formula  space group  system  method  remark  formation energy [eV]
VNbI6  P-31m  Nb_I^{0}, supercell size: 24 atoms, reference: pure elements  HSE06+D3(BJ)  doubtful: it includes the strain energy of another functional's geometry  4.9